[DFT (r2SCAN)] Ti5Ge4 (100) surface (Pnma, #62), top layer 2 Ti, then Ge: outward displacement of the outermost Ti atoms relative to the slab centre = -0.40 Å
[r²SCAN+U] ZnNi9O10 (P-1), (101) surface, ending in 2 O (out of Ni2O2) over 2 Ni (out of Ni2O2), Ni2O2 and ZnNiO2: outward displacement of the outermost O atoms relative to the slab centre = -0.26 Å